DFT results

formula	space group	case	theory	remark	result
tungsten germanide WGe2	I4/mmm, No. 139	Li substituting for Ge, site fraction 1/18	PBEsol	-	average DOS within approximately ±0.4 eV of the Fermi level 0.324 states/eV per atom
Mg5HfAg4	P4/mmm	(110) surface, 4.5 Å film	r2SCAN	-	specific surface energy 1.03 J/m²
Sr2Pd3AlSi4	C222	-	r2SCAN	-	a-axis length 5.953 angstrom; b-axis length 5.978 angstrom; unit-cell edge length c 10.48 angstrom
PtSe3Ta2Te3	Cm, No. 8	-	optPBE-vdW	doubtful: it includes the strain energy of another functional's geometry	PtTa2Se6–PtTa2Te6 mixing energy (C2/m endmembers as reference) 5.123 meV per atom